First-principles data

* Si-terminated C49-TiSi2(021) with one Ti atom 1.3 Å below the surface replaced by Ta, axes a < c < b: BEEF-vdW on rescaled rev-vdW-DF2 geometries (remark: the same calculation in rev-vdW-DF2 missed its lab check on pure metals; the real surface would probably be partly covered by its own adatoms) substitution energy of Ta for Ti relative to bulk Ta and bulk Ti 0.46 eV, seg. energy (ref. like site at depth 4.5 Å, negative favors this site) -0.09 eV
* Pd in place of one Ta atom 0.6 Å below the N-terminated ε-TaN(10-11) surface: BEEF-vdW on rescaled rev-vdW-DF2 geometries (remark: the same calculation in rev-vdW-DF2 missed its lab check on pure metals) substitution energy of Pd for Ta relative to bulk Pd and bulk Ta 1.39 eV
* NiSi(010) slab with one H atom substituted at the Si site 3.3 Å below its Ni/Si-terminated surface, axes b < a < c, H sits at the side of the vacancy, whose formation is included: r²SCAN+rVV10 on rescaled rev-vdW-DF2 geometries (remark: the same calculation in rev-vdW-DF2 missed its lab check on pure metals) substitution energy E_sub, H on Si site, μ_H = ½ μ(H2, gas), μ_Si = μ(bulk Si) 1.59 eV, seg. energy (ref. like site at depth 5.0 Å, negative favors this site) 0.08 eV
* Zr substituted at the W position in non-crystalline W50Si20N30, mean over sites: DFT (r2SCAN) (remark: not checked against measurements; a learned potential made the glass) ΔE_sub, reference: bulk Zr, bulk W -1.70 eV